compound; space group; case; functional; electronic density of states near the Fermi level (within about 0.4 eV) [states/eV per atom]
K₃HfTa₂O₉; P3̄m1; Sb_Ta, 1/6 substitution; r²SCAN; 0.400